DFT results

[r2SCAN] (100)-oriented potassium metatantalate surface (space group #221), ideal cubic perovskite, 16.0 Å stepped slab in a 5.64 Å by 5.64 Å cell, the O atom sitting 0.11 Å below the topmost atom (remark: may depend on the slab's thickness): Bader effective charge Q = -1.12 e, d_min(O-Ta) = 1.785 Å
[r2SCAN] amorphous GaZnO_x (Ga/Zn = 1/5), O atom (bonded to 4 Zn; 3.48 Å from the defect) at interstitial H (charge +1; as a hydroxyl; nearest metals Zn at 2.5 Å, Zn at 2.5 Å, Zn at 2.6 Å, Zn at 2.8 Å and Zn at 2.9 Å) (remark: such values missed their lab check; a learned potential made the glass; includes a lasting rearrangement of the glass): ¹⁷O NMR quadrupolar coupling parameter C_Q = 2.19 MHz, EFG tensor asymmetry = 0.42